Computed values

[MACE-MPA-0 (machine-learned potential)] HfPtS4 (P2/m, No. 10) (remark: doubtful: it includes the strain energy of another functional's geometry): formation energy from the elements = -0.8 eV/atom
[DFT-PBEsol] Ta3BiN4O4 (Cm, No. 8): formation energy from the elements = -1.4 eV/atom
[SevenNet-0+D3(BJ) (machine-learned potential)] TiO2 (P3221, No. 154): formation energy from the elements = -3.0 eV/atom [measured: TiO2 (rutile, P42/mnm): formation enthalpy -3.26 eV/atom (298 K)]
[PW91] TlGaSeTe (Fmmm) (remark: doubtful: it includes the strain energy of another functional's geometry): formation energy from the elements = -0.5 eV/atom
[DFT (LDA)] InBP2 (P3m1, No. 156): formation energy from the elements = 0.1 eV/atom
[DFT-PBEsol] Si2As2O (Cmc21): formation energy from the elements = -0.7 eV/atom
[PET-OMat-S (machine-learned potential)] Al2PBi (R3m, No. 160): formation energy from the elements = -0.1 eV/atom
[WC] KYTi2O6 (P4/mmm, No. 123) (remark: doubtful: it includes the strain energy of another functional's geometry): formation energy from the elements = -3.2 eV/atom
[DFT (LDA)] PbWSe4 (P2/m, No. 10) (remark: doubtful: it includes the strain energy of another functional's geometry): formation energy from the elements = -0.2 eV/atom
[DFT-PBEsol] Rb5NaSe3 (P-62m, No. 189): formation energy from the elements = -0.9 eV/atom
[PET-OMAD-S (machine-learned potential)] ordered Al0.5In0.5 (Imma, No. 74): formation energy from the elements = 0.2 eV/atom
[DFT (LDA)] BiIn2GaO6 (R3, No. 146): formation energy from the elements = -1.8 eV/atom